chalcopyrite lithium indium sulfide by PBEsol -> lowest optical phonon at the zone centre (negative if imaginary) 79.36 cm⁻¹
Ga2AlP3 [I-4m2], on the lattice of Ga2AlAs3 by SevenNet-l3i5 (machine-learned potential) -> bulk modulus 40 GPa
MoZrTaS6, sheet by r2SCAN -> density of states within about 0.2 eV of the Fermi level 0.283 states/eV per atom, spin polarisation near the Fermi level 11.12 %, largest spin moment on one atom 1.827 μB
intermetallic MgAu$_2$Al [P6$_3$/mmc, No. 194], uniaxial strain ∥ [0001]: -3% by r2SCAN (remark: doubtful) -> energy relative to the unstrained cell 8.914 meV/atom
Pb2ScNbO6 [Pmm2] by MACE-MPA-0 (machine-learned potential) -> volume 14 Å³ per atom
ordered Mg$_{0.5}$Zn$_{0.5}$Se$_{0.25}$Te$_{0.75}$ [Fmm2, No. 42], uniaxial strain ∥ [100]: -1.5% by MACE-MPA-0 (machine-learned potential) -> volume 30 Å³ per atom
PdSr$_2$TeO$_6$ [I4/m, No. 87] by PBE -> volume 14 Å³ per atom
Sr2ZrRuO6 [C2/m] by PBE -> density of states within about 0.2 eV of the Fermi level 0.278 states/eV per atom, spin polarisation near the Fermi level -99.35 %, largest spin moment on one atom 1.095 μB
ordered Hg$_{0.5}$Zn$_{0.5}$S$_{0.5}$Te$_{0.5}$ [Pmm2, No. 25], (001)-plane biaxial strain: +0.8% by PBE -> lowest optical phonon at the zone centre (negative if imaginary) 31.02 cm⁻¹
TiNbSi2 [Pmm2] by PBEsol -> formation energy -0.5 eV per atom
ordered Ba$_{1.5}$Sr$_{0.5}$ZrO$_4$ [Amm2, No. 38], uniaxial strain ∥ [001]: +3% by mBJ (remark: doubtful) -> mean electron effective mass 0.64 electron masses
ordered Al$_2$Te$_{0.5}$Se$_{0.5}$P [Fmm2, No. 42] by PBEsol -> density of states within about 0.2 eV of the Fermi level 0.311 states/eV per atom
Nb$_2$FeAlBa$_4$O$_{12}$ [Amm2, No. 38] by HSE06 -> net magnetic moment 0.2 μB per atom
ordered K$_{0.5}$Li$_{0.5}$BiO$_3$ [R32, No. 155], uniaxial strain ∥ [1$\bar{1}$00]: -2% by PBEsol -> volume 13 Å³ per atom
LaLuSc2O6 [P-3m1] by SevenNet-0 (machine-learned potential) -> elastic constant C44 72.01 GPa, Poisson's ratio (Hill average) 0.327, longitudinal speed of sound in a polycrystal 6.284 km/s, transverse speed of sound in a polycrystal 3.188 km/s, elastic Debye temperature 438.5 K
intermetallic CoIr [P$\bar{3}$m1, No. 164] by vdW-DF-cx -> density of states within about 0.2 eV of the Fermi level 1.040 states/eV per atom, spin polarisation near the Fermi level -8.70 %, largest spin moment on one atom 1.627 μB